Calculated properties

Formula  Symmetry  System  Functional  Remark  Result
InGaZnO₄  P2/m  nitrogen–hydrogen defect pair (N_O–Hᵢ), Ga and Zn ordered in rows, charge 0, Cs symmetry, local vibrational mode: the highest of 3, mainly a stretch of N-H  r2SCAN  -  share of the mode's kinetic energy (on the defect's H) 0.94; share of the mode's kinetic energy (on the defect's N) 0.06
α-cristobalite SiO₂(101) surface with 4.9 single silanol groups per nm²  -  band of the bend of OH bonded to Hf (mixed with the torsion of OH bonded to Si; Hf-O stretch of OH bonded to Hf; one mode per cell) at the reacting site after the step Hf-O-H* + HfCl4 → Hf-O-HfCl3* + HCl (earlier: HfCl4 binds at O-H and loses Cl as HCl, then H2O replaces the grafted group's Cl with OH, releasing HCl (three times)), cell area 1.6 nm²  r2SCAN+rVV10  such values missed their lab check in r2SCAN+rVV10; the product may have lower forms  harmonic wavenumber 469 cm-1; harmonic wavenumber with D in place of H 361 cm-1
atomistic model 2 of the all-amorphous HfO₂-on-SiO₂ stack  -  Si atom (bonded to 4 O at 1.60 to 1.62 Å; 4.4 Å into the amorphous SiO2 from the interface) in a stack  PBEsol ΔSCF on HSE06 geometries  atoms' shifts narrowly missed their lab check; one small model of the interface; the frozen core made Si's shifts 12% too large in test molecules  core-level Si 2p binding-energy shift (relative to the mean line inside the amorphous SiO2) -0.20 eV; initial-state part of the Si 2p shift (relative to the mean line inside the amorphous SiO2) -0.16 eV; final-state (screening) part of the Si 2p shift (relative to the mean line inside the amorphous SiO2) -0.04 eV
gas-phase ion-pair formation e⁻ + ZrCp(OH) → Zr(OH)⁺ + Cp⁻ + e⁻  -  -  B2GP-PLYP-D3(BJ)//ωB97X-D3(BJ)  not checked against measurements  thermochemical threshold energy at 0 K 9.04 eV
H-transfer step from adsorbed CHOH to the Cu(111) surface, CHOH* → HCO* + H*  -  -  r2SCAN+rVV10//rev-vdW-DF2  the same calculation in rev-vdW-DF2 missed its lab check  activation barrier from the adsorbed reactant 0.70 eV
gaseous MoH2Cl⁺  -  quintet, rearranged, cation of: chlorodihydridomolybdenum  ωB97X-D3(BJ)  -  Hirshfeld charge on the Mo atom 0.90 e; Hirshfeld charge on each H atom 0.10 e; Hirshfeld charge on the Cl atom -0.09 e; Hirshfeld spin population on the Mo atom 3.69; Hirshfeld spin population on each H atom 0.05; Hirshfeld spin population on the Cl atom 0.21
hydroxyl-covered wurtzite-type ZnO(0001) bearing 5.6 bridge-bonded OH groups per square nanometer  -  N atom (in C6H18N3Sn; bonded to 2 C and Sn, and to Zn of the surface; one of 2 alike) of the adsorbed product of the step O-H* + Sn(NMe2)4 → O-Sn(NMe2)3* + HNMe2, surface coverage 0.92 nm⁻²  PBEsol ΔSCF on r2SCAN+rVV10 geometries  not checked against measurements; the slab has an unscreened polarization field; the product may have lower forms  core-level N 1s binding-energy shift (relative to N bonded to 2 C and Sn in gaseous Sn(NMe2)4) -2.23 eV
gas-phase dissociation GeH2(tBu) → GeH2 + tBu  -  -  ωB97M-V//ωB97X-D3(BJ)  not checked against measurements  bond dissociation energy at 0 K 1.73 eV